compound & symmetry & system & functional & result \\
\hline
Na₂ZnSnCl₆ & R3 & with the lattice vectors of Na₂CdSnCl₆ & GW (G0W0@HSE06) & theoretical energy band gap 4.94 eV \\
Hf₅MoIr₄ & P4/mmm & - & PBEsol+SOC & density of electronic states g(E) within roughly 0.2 eV on either side of the Fermi level 0.621 states/eV per atom \\